Q: What does r²SCAN give for zirconium substituting for indium (Zr_In) (site 2 of 2) in monoclinic InVO4 (No. 12) (site fraction 1/4)?
A: The cell parameter a is 10.31 Å, the b-axis lattice constant is 9.438 Å, the unit-cell parameter c is 7.074 Å, the average nearest-neighbor distance at the 6-coordinate dopant site is 2.116 Å and the lattice volume change on a per-atom basis is 0.115 %.

Q: What does r²SCAN give for copper substituting for silver (CuAg) in Ag2ZnSnS4 (No. 121) (site fraction 1/8)?
A: The cell parameter a is 5.495 Å, the unit-cell parameter c is 11.91 Å, the average nearest-neighbor distance at the 4-coordinate dopant site is 2.322 Å and the lattice volume change on a per-atom basis is -1.762 %.

Q: What does r²SCAN give for FeSbSe (No. 14)?
A: The cell parameter a is 6.205 Å, the b-axis lattice constant is 6.100 Å and the unit-cell parameter c is 6.210 Å.

Q: What does r²SCAN give for hafnium substituting for iron (HfFe) (12-fold site) in Fe3Al2Si3 (No. 2) (site fraction 1/12)?
A: The cell parameter a is 4.600 Å, the b-axis lattice constant is 6.400 Å, the unit-cell parameter c is 7.524 Å, the average nearest-neighbor distance at the 12-coordinate dopant site is 2.706 Å and the lattice volume change on a per-atom basis is 4.436 %.

Q: What does r²SCAN give for palladium substituting for silicon (PdSi) in Heusler MnCo2Si (No. 225) (site fraction 1/8)?
A: The cell parameter a is 5.621 Å, the average nearest-neighbor distance at the 8-coordinate dopant site is 2.492 Å and the lattice volume change on a per-atom basis is 1.933 %.

Task: estimate the r²SCAN result for fluorine substituting for oxygen (FO) in LiH2OCl (No. 51) (site fraction 1/8).
Answer: cell parameter a 5.998 Å, b-axis lattice constant 3.871 Å and unit-cell parameter c 5.131 Å

Task: estimate the r²SCAN result for zinc substituting for vanadium (Zn_V) in MgVO3 (No. 63) (8.33% Zn substitution).
Answer: cell parameter a 5.238 Å, b-axis lattice constant 10.15 Å, unit-cell parameter c 5.218 Å, mean distance between the dopant and the closest atom 1.751 Å and lattice volume change on a per-atom basis 0.104 %

Q: What does r2SCAN+D3(BJ) give for TiSnS4 (P3m1)?
A: The cell parameter a is 3.544 Å and the unit-cell parameter c is 23.47 Å.

Task: estimate the HSE06 result for silicon substituting for oxygen (SiO) (next to 2 Nb and 1 Sc) in wolframite-type ScNbO4 (No. 13) (12.5% Si substitution).
Answer: cell parameter a 4.747 Å, b-axis lattice constant 6.403 Å, unit-cell parameter c 5.264 Å, average nearest-neighbor distance at the 3-coordinate dopant site 2.396 Å and lattice volume change on a per-atom basis 12.25 %

Q: What does r²SCAN give for sulfur substituting for nitrogen (SN) (site 2 of 4) in In2GaAl3N6 (No. 146) (site fraction 1/24)?
A: The cell parameter a is 5.688 Å, the unit-cell parameter c is 16.17 Å, the average nearest-neighbor distance at the 4-coordinate dopant site is 2.327 Å and the lattice volume change on a per-atom basis is 2.947 %.

Q: What does HSE06 give for Ba2LaFeO6 (No. 225) (remark: not the ground state)?
A: The cell parameter a is 8.376 Å, the ρ_calc is 6.390 g cm⁻³, the nearest-neighbor distance averaged over all atoms is 2.133 Å and the mean Ba–neighbor distance (12 nearest neighbors) is 2.970 Å.

Task: estimate the r²SCAN result for germanium substituting for aluminum (Ge_Al) (next to 8 Al and 4 V) in TaVAl6 (No. 123) (16.7% Ge substitution).
Answer: cell parameter a 3.788 Å, unit-cell parameter c 8.396 Å, average nearest-neighbor distance at the 12-coordinate dopant site 2.763 Å and lattice volume change on a per-atom basis 0.115 %

Q: What does HSE06 give for cesium substituting for rubidium (CsRb) (7-fold site) in Rb2LiAsO4 (No. 4) (site fraction 1/8)?
A: The cell parameter a is 5.842 Å, the b-axis lattice constant is 7.962 Å, the unit-cell parameter c is 6.642 Å, the average nearest-neighbor distance at the 7-coordinate dopant site is 3.097 Å and the lattice volume change on a per-atom basis is 1.636 %.

Task: estimate the r²SCAN result for GaAl5N4P2 (No. 8).
Answer: cell parameter a 17.70 Å, b-axis lattice constant 3.357 Å and unit-cell parameter c 5.398 Å

Task: estimate the r²SCAN result for CsCuSe (Cmcm).
Answer: cell parameter a 5.537 Å, b-axis lattice constant 15.48 Å and unit-cell parameter c 5.146 Å

Q: What does r²SCAN give for Y5Cu4Al (P4/mmm)?
A: The cell parameter a is 3.480 Å, the unit-cell parameter c is 17.61 Å, the ρ_calc is 5.652 g cm⁻³, the nearest-neighbor distance averaged over all atoms is 3.008 Å and the shortest nearest-neighbor distance is 2.987 Å.

Task: estimate the r²SCAN result for iron substituting for titanium (FeTi) in HfTiInN (No. 164) (site fraction 1/8).
Answer: cell parameter a 3.167 Å, unit-cell parameter c 14.33 Å, average nearest-neighbor distance at the 3-coordinate dopant site 2.162 Å and lattice volume change on a per-atom basis -0.209 %

Q: What does GGA-PBEsol give for Ba2Pt6BGe (No. 166)?
A: The cell parameter a is 5.965 Å and the unit-cell parameter c is 18.39 Å.

Q: What does r²SCAN give for Pd3AuBi6Sb2 (No. 148)?
A: The cell parameter a is 9.445 Å, the unit-cell parameter c is 12.01 Å, the ρ_calc is 10.81 g cm⁻³, the nearest-neighbor distance averaged over all atoms is 2.782 Å and the shortest nearest-neighbor distance is 2.775 Å.

Task: estimate the r2SCAN+D3(BJ) result for Sb substituting for Se in TiPt2S5Se (P3m1) (1 in 4).
Answer: cell parameter a 3.534 Å, unit-cell parameter c 15.96 Å, average nearest-neighbor distance at the 3-coordinate dopant site 2.842 Å and lattice volume change on a per-atom basis -1.206 %

Q: What does r²SCAN give for gold substituting for rhodium (AuRh) in BaRh3B2 (No. 191) (site fraction 1/18)?
A: The cell parameter a is 5.764 Å, the unit-cell parameter c is 2.968 Å, the average nearest-neighbor distance at the 4-coordinate dopant site is 2.322 Å and the lattice volume change on a per-atom basis is 1.032 %.

Q: What does r²SCAN give for phosphorus substituting for sulfur (PS) in Cd4MnS4Se (No. 82) (8.33% P substitution)?
A: The cell parameter a is 9.264 Å, the unit-cell parameter c is 5.857 Å, the average nearest-neighbor distance at the 4-coordinate dopant site is 2.476 Å and the lattice volume change on a per-atom basis is -0.420 %.

Q: What does r²SCAN give for Cd4Hg2S5Se (No. 156)?
A: The cell parameter a is 4.207 Å and the unit-cell parameter c is 20.56 Å.

Q: What does r²SCAN give for aluminum substituting for boron (AlB) in Ni2B (No. 140) (6.25% Al substitution)?
A: The cell parameter a is 4.971 Å, the unit-cell parameter c is 4.236 Å, the average nearest-neighbor distance at the 10-coordinate dopant site is 2.257 Å and the lattice volume change on a per-atom basis is 2.312 %.

Q: What does r²SCAN give for tin substituting for silicon (SnSi) (9-fold site) in LaPd6Si4 (No. 187) (site fraction 1/12)?
A: The cell parameter a is 7.129 Å, the unit-cell parameter c is 4.028 Å, the average nearest-neighbor distance at the 9-coordinate dopant site is 2.682 Å and the lattice volume change on a per-atom basis is 2.254 %.

Task: estimate the GGA-PBEsol result for tantalum substituting for gallium (TaGa) in FeCo2Ga (No. 225) (site fraction 1/8).
Answer: cell parameter a 5.669 Å, average nearest-neighbor distance at the 8-coordinate dopant site 2.474 Å and lattice volume change on a per-atom basis 1.720 %

Task: estimate the r²SCAN result for bromine substituting for sulfur (BrS) (next to 3 Cd and 3 Pb) in Pb2CdS3 (No. 164) (site fraction 1/27).
Answer: cell parameter a 4.095 Å, unit-cell parameter c 10.17 Å, average nearest-neighbor distance at the 6-coordinate dopant site 3.071 Å and lattice volume change on a per-atom basis 0.911 %

Q: What does GGA-PBEsol give for iron substituting for ruthenium (FeRu) in YMnRuC2 (No. 119) (site fraction 1/5)?
A: The cell parameter a is 3.585 Å, the unit-cell parameter c is 9.485 Å, the average nearest-neighbor distance at the 4-coordinate dopant site is 1.885 Å and the lattice volume change on a per-atom basis is -1.951 %.

Task: estimate the r²SCAN result for In4NP3 (No. 25).
Answer: cell parameter a 4.008 Å, b-axis lattice constant 8.098 Å and unit-cell parameter c 5.625 Å

Task: estimate the GGA-PBEsol result for cerium substituting for gadolinium (CeGd) in anti-ThCr2Si2-type Gd2BiO2 (25% Ce substitution).
Answer: cell parameter a 3.901 Å, unit-cell parameter c 13.12 Å, average nearest-neighbor distance at the 4-coordinate dopant site 2.260 Å and lattice volume change on a per-atom basis -1.267 %

Task: estimate the r²SCAN result for ε-FeSi (P213).
Answer: cell parameter a 4.405 Å, ρ_calc 6.524 g cm⁻³, nearest-neighbor distance averaged over all atoms 2.257 Å and shortest nearest-neighbor distance 2.257 Å
Experimentally, FeSi (P213) has a = 4.48 Å (fersilicite) and a density of 6.1 g/cm³ (300 K).

Q: What does r²SCAN give for indium substituting for tin (InSn) in Fe2CoSn (No. 216) (site fraction 1/8)?
A: The cell parameter a is 5.978 Å, the average nearest-neighbor distance at the 8-coordinate dopant site is 2.596 Å and the lattice volume change on a per-atom basis is 0.274 %.